| Formula | Space group | Functional | Result |
|---|---|---|---|
| Rb4TlCu3F12 | Im-3m, #229 | r2SCAN+U | n(Cu 3d) per atom summed over filled states 9.1; Cu 3d-band center vs. VBM (occupied states) -3.84 eV; n(F 2p) per atom summed over filled states 5.7; F 2p-band center vs. VBM (occupied states) -3.75 eV |
| Sc3Hf2NbN6 | C2/m, #12 | r2SCAN | n(N 2p) per atom summed over filled states 4.2; normalized first moment of the occupied N 2p projected density of states about E_F -4.95 eV |
| Y2AgHg | Fm-3m, #225 | r2SCAN | n(Y 4d) per atom summed over filled states 2.2; normalized first moment of the occupied Y 4d projected density of states about E_F -1.93 eV; n(Ag 4d) per atom summed over filled states 9.7; normalized first moment of the occupied Ag 4d projected density of states about E_F -5.11 eV; n(Hg 5d) per atom summed over filled states 9.8; normalized first moment of the occupied Hg 5d projected density of states about E_F -7.73 eV |
| Y2IrPdGa4 | Amm2, #38 | r2SCAN | n(Y 4d) per atom summed over filled states 2.0; normalized first moment of the occupied Y 4d projected density of states about E_F -2.57 eV; n(Ir 5d) per atom summed over filled states 8.0; normalized first moment of the occupied Ir 5d projected density of states about E_F -2.59 eV; n(Pd 4d) per atom summed over filled states 9.2; normalized first moment of the occupied Pd 4d projected density of states about E_F -3.60 eV |
| Ba2Al3Si2 | C2/m, #12 | r2SCAN | n(Ba 5p) per atom summed over filled states 6.0; normalized first moment of the occupied Ba 5p projected density of states about E_F -13.63 eV; n(Al 3p) per atom summed over filled states 2.4; normalized first moment of the occupied Al 3p projected density of states about E_F -3.16 eV; n(Si 3p) per atom summed over filled states 3.3; normalized first moment of the occupied Si 3p projected density of states about E_F -2.30 eV |
| FeCoRhGa | F-43m, #216 | r2SCAN | n(Fe 3d) per atom summed over filled states 6.5; normalized first moment of the occupied Fe 3d projected density of states about E_F -3.67 eV; n(Co 3d) per atom summed over filled states 7.8; normalized first moment of the occupied Co 3d projected density of states about E_F -2.31 eV; n(Rh 4d) per atom summed over filled states 8.4; normalized first moment of the occupied Rh 4d projected density of states about E_F -3.23 eV |
| antiperovskite Co3InN | - | r2SCAN | n(Co 3d) per atom summed over filled states 7.8; normalized first moment of the occupied Co 3d projected density of states about E_F -2.30 eV; n(In 5s) per atom summed over filled states 1.2; normalized first moment of the occupied In 5s projected density of states about E_F -7.42 eV; n(In 5p) per atom summed over filled states 2.4; normalized first moment of the occupied In 5p projected density of states about E_F -4.15 eV |
| C10H16N4O7Zn | P-1, #2 | r2SCAN+rVV10 | n(N 2p) per atom summed over filled states 4.3; N 2p-band center vs. VBM (occupied states) -5.42 eV; n(H 1s) per atom summed over filled states 0.5; H 1s-band center vs. VBM (occupied states) -6.35 eV; n(Zn 3d) per atom summed over filled states 10; Zn 3d-band center vs. VBM (occupied states) -4.12 eV |